First-principles data

orthorhombic BeSiN2 (010), 5.7 Å thin film
functional: HLE17
electron affinity χ: 3.2 eV

rhombohedral HfZr3S8 in R-3m, free-standing 2D crystal, 3 ML
functional: HSE06+D3
electron affinity χ: 5.2 eV

hexagonal BaZnGe (11-20) in P63/mmc, 8.8 Å thin film
functional: PBEsol
electron affinity χ: 2.9 eV

orthorhombic MgCdS2 (100) in Pna21, 10.6 Å thin film
functional: SCAN
electron affinity χ: 3.8 eV